First-principles data

According to r²SCAN, neutral La(Pt) in LaPt (Cmcm, No. 63) (simulation box of 24 atoms) has a DOS within ~0.4 eV of E_F of 0.728 states/eV per atom.
At the LDA level, the (1 1 0) face of PtCuAl (F-43m, No. 216) (film thickness 10.2 Å) shows a calculated bandgap energy of 0.00 eV.
According to HSE06, a film with its surfaces parallel to the (001) planes of Au2Ag3Zn6 (around 10 Å in thickness, indices relative to the ordered structure's axes, outermost Au exchanged for Hg) (remark: doubtful) has a DOS within ~0.2 eV of E_F of 0.286 states/eV per atom.
At the r²SCAN level, ScCr6Ge6 (P6/mmm, No. 191) shows a lattice constant a of 5.018 angstrom, a lattice constant c of 8.215 angstrom, a crystallographic density D_x of 7.348 g/cm3, an average nearest-neighbor distance ⟨d_NN⟩ of 2.543 angstrom and a shortest interatomic distance of 2.504 angstrom. Measurements on it find a = 5.102, c = 8.229 Å (HfFe6Ge6 type).